Calculations on one impact of a neutral 25 eV He atom on bare W(100) surface (normal incidence, impact parameters 0.42 Å to top-layer W and 1.76 Å to W at depth 1.5 Å, slab at 0 K, depth measured from the topmost host atom, positive inward) with r2SCAN molecular dynamics (remark: one trajectory, not a mean) yield a slab kinetic energy at 13 fs of 1.51 eV, a slab kinetic energy at 15 fs of 1.51 eV, a slab kinetic energy at 16.9 fs of 1.50 eV, a slab kinetic energy at 20.8 fs of 1.44 eV, a slab kinetic energy at 22.7 fs of 1.39 eV and a slab kinetic energy at 62.9 fs of 0.45 eV.